Calculations on a neutral vacancy on the rhodium sublattice in Co₅RhTi₂ [I4/mmm] (32-atom supercell, referenced to the pure elements) with r2SCAN (remark: doubtful: the cells may be in different spin or electronic states, so their differences needn't come from the stated change) yield a formation energy of -1.03 eV.

With r2SCAN+rVV10, we obtain for a neutral vacancy on the molybdenum sublattice (site 3 of 3) in Mo₃TiS₆Se₂ [Pm] (24-atom supercell, referenced to the pure elements) (remark: doubtful: the cell, or its vacuum, may be too small for this result) a formation energy of 6.12 eV.

Calculations on a neutral Au vacancy (next to 6 Ag and 6 Au) in Au2Ag7InSn2 [P3m1] (48-atom cell, from the pure elements) with r2SCAN yield a formation energy of 0.72 eV.

Calculations on neutral yttrium on the palladium site in Zn₈Pd₄Y [C2/m] (26-atom supercell, referenced to the pure elements) with HSE06 (remark: doubtful: it includes the strain energy of another functional's geometry) yield a formation energy of 2.43 eV.